According to PBE, CdZnTe2 (P3m1) (at 1.5 GPa) has a lowest zone-center optical phonon frequency (negative if imaginary) of 49.59 1/cm.